crystal  case  method  remark  energy of the transition state less that on the clean surface, both relative to the gas [eV]
reaction Ru(C6H6)(tmm)* → Ru(tmm)* + C6H6* on Ru(0001) precovered with 10.1 H per nm²  1.59 nm² cell, tmm: trimethylenemethane  rev-vdW-DF2  this method missed its lab check on clean surfaces' barriers; the search may have missed a lower arrangement of the layer; the clean surface's value is doubtful; DFT didn't follow the whole path  0.09
reaction MoO2(acac)2* → MoO2(CH3C(O)CC(CH3)O)(acac)* + H* on Mo(110) precovered with 14.3 Zn per nm²  1.75 nm² cell, acac: acetylacetonate  optB88-vdW//rev-vdW-DF2  the same calculation in rev-vdW-DF2 missed its lab check on clean surfaces' barriers; it binds differently on the clean surface  5.44
dissociation of adsorbed CH3CH2I into adsorbed CH2CH2I and H on Ir(111) with 1.9 preadsorbed Cp ligands per nm²  surface cell area 1.61 nm²  rev-vdW-DF2  this method missed its lab check on clean surfaces' barriers; the layer has a lower arrangement that the search missed; the clean surface's cell may differ in width; further bonds break past the saddle  0.29
reaction Rh(hfac)(CO)2* → Rh(hfac)(CO)* + CO* on Rh(211) precovered with 1.1 hfac per nm²  1.78 nm² cell, hfac: hexafluoroacetylacetonate  optB88-vdW//rev-vdW-DF2  the same calculation in rev-vdW-DF2 missed its lab check on clean surfaces' barriers; it binds differently on the clean surface  0.50
reaction WOF4* + Si* → WOF3* + SiF* on Si-terminated tetragonal WSi2(112) precovered with 12.9 O per nm²  surface cell area 1.24 nm²  rev-vdW-DF2  this method missed its lab check on clean surfaces' barriers; the barrier may be too high, as the path starts above the reactants' lowest state; the surface itself rearranges; the layer rearranges into a higher form than its reference, and a lower one may exist; may include a further rebuilding of the surface; the clean surface was searched harder than the layer; it binds differently on the clean surface  3.23
reaction Ru(Me-amd)2(CO)2* → Ru(CH3NC(CH3)NCH2)(Me-amd)(CO)2* + H* on Al-terminated RuAl(100) precovered with 1.9 CH3CH(CH2)CH3 per nm²  1.61 nm² cell, Me-amd: N,N'-dimethylacetamidinate  RPBE//rev-vdW-DF2  it binds differently on the clean surface  0.04
SiH3Cl* → SiH3* + Cl* on the Si-terminated CoSi2(111) surface with 0.7 iPr-DAD/nm² preadsorbed  1.49 nm² cell, iPr-dad: 1,4-diisopropyl-1,4-diazabutadiene  RPBE//rev-vdW-DF2  the clean surface's cell may differ in width; it binds differently on the clean surface  0.07
reaction Cu(hfac)(vtms)* → Cu(CF3C(O)CC(CF3)O)(vtms)* + H* on Al-terminated θ-CuAl2(001) precovered with 21.9 Cu per nm²  1.83 nm² cell, hfac: hexafluoroacetylacetonate, vtms: vinyltrimethylsilane, SiC5H12  RPBE//rev-vdW-DF2  the surface itself rearranges; counts from the reactant's rearranged layer; the top may be too high, as its layer is in a higher form than the reactant's; the layer is metastable; the clean surface was searched harder than the layer; it binds differently on the clean surface  1.07
loss of SiH3 from adsorbed SiH3CH3, giving CH3* and SiH3*, on Si-terminated TaSi2(10-12) already carrying 7.9 CH3O per nm²  surface cell area 1.53 nm²  r²SCAN+rVV10//rev-vdW-DF2  the same calculation in rev-vdW-DF2 missed its lab check on clean surfaces' barriers; the layer has a lower arrangement that the search missed; the barrier may be too high, as the path starts above the reactants' lowest state; the surface itself rearranges; counts from the reactant's rearranged layer; the top may be too high, as its layer is in a higher form than the reactant's; the search may have missed a lower arrangement of the layer; may include a further rebuilding of the surface; the clean surface's value is doubtful; it binds differently on the clean surface  3.06
the reaction AlH(CH3)2* → Al(CH3)2* + H* on Al-terminated γ-TiAl(110) precovered with 7.3 I per nm²  1.37 nm² cell  r²SCAN+rVV10//rev-vdW-DF2  the same calculation in rev-vdW-DF2 missed its lab check on clean surfaces' barriers; the layer has a lower arrangement that the search missed; the surface itself rearranges; counts from the reactant's rearranged layer; the search may have missed a lower arrangement of the layer; may include a further rebuilding of the surface; the barrier may be too low, as DFT didn't follow the whole path; the slab's lower magnetic state isn't used; it binds differently on the clean surface  0.98
reaction SiH4* → SiH3* + H* on Si-terminated MnP-type RhSi(011) (axes b < a < c) precovered with 12.6 Si per nm²  surface cell area 1.58 nm²  r²SCAN+rVV10//rev-vdW-DF2  the same calculation in rev-vdW-DF2 missed its lab check on clean surfaces' barriers; the search may have missed a lower arrangement of the layer; it binds differently on the clean surface  0.46
reaction Ni(acac)2* → Ni(CH3C(O)CHC(CH2)O)(acac)* + H* on Ni/Si-terminated NiSi(111) precovered with 3.9 CH3 per nm²  1.54 nm² cell, acac: acetylacetonate  r²SCAN+rVV10//rev-vdW-DF2  the same calculation in rev-vdW-DF2 missed its lab check on clean surfaces' barriers; it binds differently on the clean surface  1.90